r2SCANh predicts that lithium thallium oxide (Li₅TlO₃) in P3m1 has a calculated minimum direct band gap of 2.56 eV, a density of 4.80 g/cc and a ΔE vs. competing phases of 53 meV/atom.
DFT (PBE) predicts that nickel tantalum oxide (Ni₂Ta₄O₁₁) in P1 has a calculated minimum direct band gap of 0.31 eV.
hybrid DFT (HSE06) gives defect chalcopyrite CdAl₂Te₄ a calculated minimum direct band gap of 2.53 eV, a density of 4.86 g/cc and a ΔE vs. competing phases of -24 meV/atom. Measurements on CdAl2Te4 (I-4) find a density of 5.1 g/cm³ (defect chalcopyrite (uncertain)).
hybrid DFT (HSE06) gives thallium chloride (TlCl) in Fm3̄m a calculated minimum direct band gap of 3.16 eV. As measured, TlCl (CsCl structure, Pm-3m) has a smallest direct gap of 3.41 eV (4.2 K, X6+ to X6-).